First-principles data

Q: What does r2SCAN meta-GGA give for Cd2O4Sn (10-11) (R-3)?
A: The surface energy is 0.78 J/m².

Q: What does r2SCAN meta-GGA give for Ca7KO16 (011) (P1)?
A: The surface energy is 0.59 J/m².

Task: estimate the RPBE result for Ge2Pd3 (100) (Cmcm).
Answer: surface energy 0.79 J/m²

Task: estimate the r2SCAN meta-GGA result for the (111) surface of La2Cu2Sn (Cmmm).
Answer: surface energy 0.87 J/m²

Task: estimate the r2SCAN meta-GGA result for Al3Pu2Si4 (011) (Cmce).
Answer: surface energy 1.19 J/m²

Task: estimate the r2SCAN meta-GGA result for BeHgN4Si2 (102) (I-4).
Answer: surface energy 1.71 J/m²

Task: estimate the r2SCAN meta-GGA result for antiperovskite CTi3Tl (100).
Answer: surface energy 1.87 J/m²

Task: estimate the r2SCAN meta-GGA result for the (100) surface of Hf6Co7Al16 (Fm-3m).
Answer: surface energy 2.18 J/m²